AlN (P63mc), wurtzite, equibiaxial tensile strain in the (11-20) plane, out-of-plane stress relaxed / r²SCAN / length of the most stretched Al–N bond at 10% biaxial strain: 2.046 angstrom / length of the most stretched Al–N bond at 12% biaxial strain: 2.091 angstrom / length of the most stretched Al–N bond at 14% biaxial strain: 2.143 angstrom / length of the most stretched Al–N bond at 16% biaxial strain: 2.222 angstrom / length of the most stretched Al–N bond at 18% biaxial strain: 2.281 angstrom / length of the most stretched Al–N bond at 20% biaxial strain: 3.380 angstrom